Computed values

## BaMgRuGa2 in P4/mmm
r2SCAN results
R(450 nm): 44 %
R(550 nm): 40 %
R(633 nm): 38 %
R(650 nm): 38 %

## BaRuIn$_{4}$ in Pmma, No. 51
r2SCAN results
R(450 nm): 51 %
R(550 nm): 54 %
R(633 nm): 55 %
R(650 nm): 54 %

## MgNb$_{2}$Ni$_{9}$ in P4/mmm, No. 123
r2SCAN results
R(450 nm): 65 %
R(550 nm): 64 %
R(633 nm): 65 %
R(650 nm): 65 %

## Ca$_{2}$MgSn$_{5}$ in Pbam, No. 55
r2SCAN results
R(450 nm): 75 %
R(550 nm): 79 %
R(633 nm): 81 %
R(650 nm): 81 %

## Sr$_{4}$Zn$_{3}$ in R$\bar{3}$m, No. 166
r2SCAN results
R(450 nm): 54 %
R(550 nm): 55 %
R(633 nm): 60 %
R(650 nm): 61 %

## HfIr$_{2}$ in C2/m, No. 12
r2SCAN results
R(450 nm): 54 %
R(550 nm): 52 %
R(633 nm): 51 %
R(650 nm): 52 %

## Pd$_{7}$SnGe$_{2}$ in I4/mmm, No. 139
r2SCAN results
R(450 nm): 53 %
R(550 nm): 60 %
R(633 nm): 58 %
R(650 nm): 59 %

## HfPtGa5 in P4/mmm
r2SCAN results
R(450 nm): 57 %
R(550 nm): 58 %
R(633 nm): 63 %
R(650 nm): 62 %

## La$_{4}$RhIn$_{3}$ in P4/mmm, No. 123
r2SCAN results
R(450 nm): 54 %
R(550 nm): 57 %
R(633 nm): 57 %
R(650 nm): 57 %

## PdGeAs$_{4}$ in P2$_{1}$/c, No. 14
r2SCAN results
R(450 nm): 58 %
R(550 nm): 57 %
R(633 nm): 58 %
R(650 nm): 59 %

## SrRh$_{2}$Zn in R$\bar{3}$m, No. 166
r2SCAN results
R(450 nm): 41 %
R(550 nm): 43 %
R(633 nm): 45 %
R(650 nm): 47 %

## Ti$_{3}$Zn$_{5}$ in I4/mmm, No. 139
r2SCAN results
R(450 nm): 49 %
R(550 nm): 54 %
R(633 nm): 54 %
R(650 nm): 54 %

## Ta$_{7}$Nb$_{2}$Pd in P$\bar{1}$, No. 2
r2SCAN results
R(450 nm): 51 %
R(550 nm): 57 %
R(633 nm): 64 %
R(650 nm): 65 %

## Sr3Pd4Zn4 in I-43m
r2SCAN results
R(450 nm): 46 %
R(550 nm): 50 %
R(633 nm): 60 %
R(650 nm): 62 %

## Mo$_{2}$FeGaN in P4/mmm, No. 123
r2SCAN results
R(450 nm): 53 %
R(550 nm): 61 %
R(633 nm): 57 %
R(650 nm): 57 %

## In$_{5}$Te$_{3}$ in Cmcm, No. 63
r2SCAN+rVV10 results
R(450 nm): 62 %
R(550 nm): 60 %
R(633 nm): 59 %
R(650 nm): 60 %